Compound	Space group	Functional	Formation energy [eV/atom]
trigonal BCdHf	P-3m1	r²SCAN+rVV10	-0.57
AlTh2GeTe2	Immm	r²SCAN	-0.99